Calculated properties

According to r2SCAN, MgIrIn (Pmmm) has a real part ε1 of the complex permittivity for 633 nm light of -1.5 and an imaginary part of the dielectric constant at a wavelength of 633 nm of 4.8.

According to r2SCAN, YIn (P4/mmm) has a net spin moment of 0.0 μ_B/atom.

At the r2SCAN level, Hf4NbZn5 (P4/mmm) shows a Hf 5d PDOS per atom integrated over occupied states of 3.6, an occupied Hf 5d band center relative to the Fermi level of -2.05 eV, a Nb 4d PDOS per atom integrated over occupied states of 4.8, an occupied Nb 4d band center relative to the Fermi level of -1.99 eV, a Zn 3d PDOS per atom integrated over occupied states of 9.9 and an occupied Zn 3d band center relative to the Fermi level of -7.48 eV.

At the r²SCAN+rVV10 level, elpasolite Cs2NaSmCl6 shows a G-modulus of 13.5 GPa, a Young's modulus of 34.1 GPa, a ν of 0.26, a crystal density of 3.49 g/cc, a modulus of hydrostatic compression of 24.0 GPa and a universal anisotropic index of 0.52.

According to r2SCAN, terbium disulfide (P4/nmm) (remark: metallic, and in good metals electrons carry most of the heat) has a Pugh ratio (K/G) of 2.04, a longitudinal sound velocity of 5.13 km s⁻¹, a S-wave velocity VS of 2.79 km s⁻¹, a vm of 3.12 km s⁻¹, a T_Debye of 342 K and a κL,min of 0.81 W/m·K.

According to r2SCAN, Mg4MnS5 (C2/m) has a Pugh ratio (K/G) of 1.47, a longitudinal sound velocity of 7.23 km s⁻¹, a S-wave velocity VS of 4.32 km s⁻¹, a vm of 4.78 km s⁻¹, a T_Debye of 547 K and a κL,min of 1.3 W/m·K.

At the r²SCAN+rVV10 level, PtSnSe4 (C2/m) shows a normalized first moment of the occupied Se 4p projected density of states about the VBM of -3.06 eV.

According to r2SCAN, AgGa4Bi (C2/m) has an Ag 4d PDOS per atom integrated over occupied states of 9.7, an occupied Ag 4d band center relative to the Fermi level of -5.44 eV, a Ga 4s PDOS per atom integrated over occupied states of 1.2, an occupied Ga 4s band center relative to the Fermi level of -5.94 eV, a Ga 4p PDOS per atom integrated over occupied states of 2.0 and an occupied Ga 4p band center relative to the Fermi level of -3.75 eV.

According to r²SCAN+rVV10, La2Mg2Sb3 (C2/m) (remark: metallic, and in good metals electrons carry most of the heat) has a Pugh ratio (K/G) of 1.91, a longitudinal sound velocity of 3.99 km s⁻¹, a S-wave velocity VS of 2.22 km s⁻¹, a vm of 2.47 km s⁻¹, a T_Debye of 238 K and a κL,min of 0.49 W/m·K.

At the r2SCAN level, ScTa3C4 (Cmmm) shows a density of states at the Fermi level with spin-orbit coupling of 0.26 per eV per atom and a cohesive energy with SOC of 7.93 eV per atom.

At the r²SCAN shifted to the HSE06 gap + spin-orbit coupling level, Sr4Bi3F17 (P1) shows a static refractive index n(0) of 1.69, a high-frequency dielectric constant of 2.86, an optical constant n at 589 nm of 1.72, an optical birefringence (λ → ∞) of 0.004, a birefringence (λ = 589 nm) of 0.005 and an Abbe no. of 40.

At the r2SCAN level, BaHg2F8 (C2) shows an electron m* (∥ b) of 13 m0.